formula & space group & functional & remark & alloy formation enthalpy from the C2/m parent compounds Ir$_{7}$NiGe$_{4}$ and Ir$_{7}$NiSn$_{4}$ [meV per atom] \\
\hline
Ir$_{7}$NiSn$_{2}$Ge$_{2}$ & Cm, no. 8 & DFT-HSE06 & doubtful: it includes the strain energy of another functional's geometry & 8.463 \\
Ir7NiSn3Ge & Cm & HSEsol & doubtful: it includes the strain energy of another functional's geometry & 18.84 \\